{"compound": "Si(100)-(2×1) with 0.5 ML OH and 0.5 ML H, one of each per dimer, every OH on the same side of the dimer row", "system": "reaction O-H* + Sn(NMe2)4 → O-Sn(NMe2)3* + HNMe2 (first ligand exchange), 1.18 nm² cell", "method": "r²SCAN+rVV10", "d(H–N) at the TS (bond formed) [Å]": 1.38, "d(Sn–O) at the TS (bond formed) [Å]": 2.69, "transition-state interatomic distance of the O–H bond broken in the reaction [Å]": 1.12, "transition-state interatomic distance of the Sn–N bond broken in the reaction [Å]": 2.12, "lower limit of the transition-state imaginary frequency [cm⁻¹]": 250}